Simulation summary

When Zr2Ni4InGa(11-20) surface (P-3m1) (film thickness 10.4 Å) is calculated with DFT-HSE06, the calculated bandgap is 0.0 eV.

When Cu12InGaSn2 (P-6m2) is calculated with DFT-HSE06, the calculated bandgap is 0.0 eV.

When Mg2Sc2Pt3(10-11) surface (R-3m) (film thickness 11.6 Å) is calculated with r2SCAN+SOC, the calculated bandgap is 0.0 eV.

We ran HSE12s on AuBiTe (P213) and found that its calculated bandgap is 0.0 eV.